Computed values

When ThCo2GaGe (P4/nmm) is calculated with r2SCAN meta-GGA, the calculated E_gap is 0.00 eV.